{"formula": "the second transition state in the aqueous oxidation of the Si-Si bond of SiH(SiH3)(OH)-SiH3 (a cluster model of silicon) by H2O2 with NH3", "case": "3 further explicit waters, etchant at 1 mol/L, its parts already together, multistep oxidation; at this point: Si-O forms, Si-Si breaks, O-O breaks and H transfer", "xc": "B3LYP-D4/C-PCM", "r(Si–Si_leaving) [Å]": 2.476, "imag. freq. (abs. value) [cm-1]": 276}
{"formula": "second intermediate in the aqueous cleavage of the Si-Si bond of SiH(OSiH3)(SiH3)-SiH3 (a cluster model of silicon's native oxide) by NH2O⁻", "case": "3 further explicit waters, etchant at 1 mol/L, associative path; at this point: with the bond broken and a new group on the center", "xc": "B3LYP-D4/C-PCM", "r(Si–Si_leaving) [Å]": 3.357}
{"formula": "second transition state in the aqueous oxidation of the Si-Si bond of Si(SiH3)2F-SiH3 (a cluster model of silicon) by H2O2 with HF", "case": "3 further explicit waters, etchant at 1 mol/L, its parts already together, multistep oxidation; at this point: Si-O forms, Si-Si breaks, O-O breaks and 3 H transfers", "xc": "B3LYP-D4/C-PCM", "r(Si–Si_leaving) [Å]": 2.420, "imag. freq. (abs. value) [cm-1]": 456}
{"formula": "second transition state in the aqueous oxidation of the Si-Si bond of SiH-Si under the dimer of a nine-atom cage cut from Si(100) and capped with H (a cluster model of silicon) by peracetic acid", "case": "3 further explicit waters, etchant at 1 mol/L, multistep oxidation; at this point: Si-O forms, Si-Si breaks and O-O breaks", "xc": "B3LYP-D4/C-PCM", "r(Si–Si_leaving) [Å]": 2.446, "imag. freq. (abs. value) [cm-1]": 469, "d(Si–O) of the forming bond [Å]": 2.604, "angle of the bond being formed to the leaving-group bond [deg]": 42}
{"formula": "Si(OH)3-SiF3 (Si cluster model), second transition state of Si-Si bond hydrolysis in water", "case": "3 further explicit waters, in pure water, associative path; at this point: Si-Si breaks and H transfer", "xc": "B3LYP-D4/C-PCM", "r(Si–Si_leaving) [Å]": 3.120, "imag. freq. (abs. value) [cm-1]": 70}
{"formula": "the fourth transition state in the aqueous cleavage of the Si-Si bond of SiH2(NH2)-SiH3 (a cluster model of silicon-rich nitride) by F⁻", "case": "3 further explicit waters, etchant at 1 mol/L, associative path; at this point: Si-Si breaks", "xc": "B3LYP-D4/C-PCM", "r(Si–Si_leaving) [Å]": 2.989, "imag. freq. (abs. value) [cm-1]": 175}
{"formula": "second intermediate of Si-Si bond cleavage by HF2⁻ in water, computed on the SiH2(SiH3)-SiH3 cluster model of silicon", "case": "2 further explicit waters, etchant at 1 mol/L, associative path; at this point: with the bond broken and a new group on the center", "xc": "B3LYP-D4/C-PCM", "r(Si–Si_leaving) [Å]": 3.006, "Si–F bond distance (new bond) [Å]": 1.701, "angle of the new bond relative to the bond to the leaving group [deg]": 168}
{"formula": "first transition state in the aqueous oxidation of the Si-Si bond of SiH(OH)-Si on an edge of a ten-atom cage cut from silicon and capped with H, as on a (100) face (a cluster model of silicon) by ClO⁻", "case": "3 further explicit waters, etchant at 1 mol/L, multistep oxidation; at this point: Si-O forms", "xc": "B3LYP-D4/C-PCM", "r(Si–Si_leaving) [Å]": 2.356, "imag. freq. (abs. value) [cm-1]": 108, "d(Si–O) of the forming bond [Å]": 2.307, "angle of the bond being formed to the leaving-group bond [deg]": 80}
{"formula": "RhH(PF3)3 + Si2H6 → RhH(SiH3)2(PF3)3 (gas phase, oxidative addition)", "xc": "ωB97X-D3(BJ)", "Si···Si separation in the product (cleaved bond) [Å]": 3.00, "Mayer BO of the ruptured Si-Si bond at the product geometry": 0.14, "product Rh-Si bond length, shorter new bond [Å]": 2.39, "Mayer bond order, Rh–Si (shorter new bond, product)": 0.79, "longer new Rh-Si bond length in the product [Å]": 2.40, "Mayer BO of the longer new Rh-Si bond in the product": 0.81}
{"formula": "the first intermediate in the aqueous cleavage of the Si-Si bond of SiF3-SiH2PH2 (a cluster model of phosphorus-doped silicon) by OH⁻", "case": "3 further explicit waters, etchant at 1 mol/L, associative path; at this point: adduct", "xc": "B3LYP-D4/C-PCM", "r(Si–Si_leaving) [Å]": 2.350, "Si–O bond distance (new bond) [Å]": 1.659, "angle of the new bond relative to the bond to the leaving group [deg]": 121}
{"formula": "first intermediate in the aqueous oxidation of the Si-Si bond of SiF3-SiF3 (a cluster model of silicon) by HO2⁻", "case": "3 further explicit waters, etchant at 1 mol/L, multistep oxidation; at this point: adduct", "xc": "B3LYP-D4/C-PCM", "r(Si–Si_leaving) [Å]": 2.381, "Si–O bond distance (new bond) [Å]": 1.723, "angle of the new bond relative to the bond to the leaving group [deg]": 91}
{"formula": "second intermediate of Si-Si bond cleavage by HF2⁻ in water, computed on the Si(SiH3)F2-SiH3 cluster model of silicon", "case": "4 further explicit waters, etchant at 1 mol/L, associative path; at this point: adduct", "xc": "B3LYP-D4/C-PCM", "r(Si–Si_leaving) [Å]": 2.420}